Computed values

Crystal & Symmetry & Case & Theory & Result \\
\hline
AgSbS & Pnma, #62 & - & r²SCAN & lattice constant a 12.45 Å; lattice constant b 4.237 Å; lattice constant c 6.178 Å \\
CdSiP2 & I-42d & B substituting for Si, 6.25% B & r²SCAN & lattice constant a 5.681 Å; lattice constant c 10.40 Å; mean distance from the doped site to its 4 nearest neighbours 2.027 Å; change in volume per atom -1.252 % \\
Ni5FeP & P4/mmm, #123 & - & GGA-PBEsol & lattice constant a 3.550 Å; lattice constant c 6.131 Å \\
AlInZnTe4 & I-4, #82 & Ga_{Al} center, 1 in 5 & HSE & lattice constant a 6.205 Å; lattice constant c 11.98 Å; mean distance from the doped site to its 4 nearest neighbours 2.640 Å; change in volume per atom -0.003 % \\
Sb4SiSe8 & F-43m & - & HSE & lattice constant a 11.49 Å; density 5.016 g/cm³; mean distance to the nearest neighbour 2.548 Å; mean distance from Se to its nearest neighbour 2.498 Å \\
Ba2CoSi2O7 & C2/c & F substituting for O (site 2 of 4), 1 in 28 & HSE & lattice constant a 8.528 Å; lattice constant b 10.72 Å; lattice constant c 8.586 Å; mean distance from the doped site to its nearest neighbour 1.649 Å; change in volume per atom 1.253 % \\
In3GaAs4 & Pmm2 & Si substituting for In (site 2 of 2), 1 in 12 & r²SCAN & lattice constant a 4.218 Å; lattice constant b 8.458 Å; lattice constant c 5.990 Å; mean distance from the doped site to its 4 nearest neighbours 2.428 Å; change in volume per atom -0.933 % \\
BiZrHfSb & P-3m1, #164 & - & r²SCAN & lattice constant a 4.158 Å; lattice constant c 13.59 Å; density 9.804 g/cm³; mean distance to the nearest neighbour 2.895 Å; shortest distance between two atoms 2.852 Å \\
Y2RhNiAl & - & (100) film, about 8 Å thick (on the ordered crystal's own axes) & GGA-PBEsol & lattice constant a 5.500 Å; lattice constant b 8.325 Å; mean distance to the nearest neighbour 2.570 Å; height between the outermost atoms 6.267 Å \\
Sc5Bi4Te & I4/m & - & r²SCAN & lattice constant a 9.472 Å; lattice constant c 5.992 Å; density 7.341 g/cm³; mean distance to the nearest neighbour 2.982 Å; mean distance from Bi to its 6 nearest neighbours 2.992 Å \\
InPt3 & C2/m, #12 & Ge_{In} center, 1 in 8 & r²SCAN & lattice constant a 5.813 Å; lattice constant b 5.814 Å; lattice constant c 8.179 Å; mean distance from the doped site to its 12 nearest neighbours 2.801 Å; change in volume per atom -0.605 % \\
WNbSi3C5 & P3m1, #156 & P_{C} center (site 4 of 5), 1 in 20 & r²SCAN & lattice constant a 3.141 Å; lattice constant c 13.79 Å; mean distance from the doped site to its 4 nearest neighbours 2.311 Å; change in volume per atom 1.819 % \\